Calculated properties

interstitial H near the amorphous-SiO2-on-amorphous-InGaZnO4 interface (model 2), amorphous SiO2 layer, 5.0 Å away from interface 2, bonded to 1 oxygen when the charge is +1 and to 1 silicon when it is -1
functional: HSE06
remark: one site in one model; shallow levels aren't counted
only stable charge state within the gap of amorphous InGaZnO4: 1 e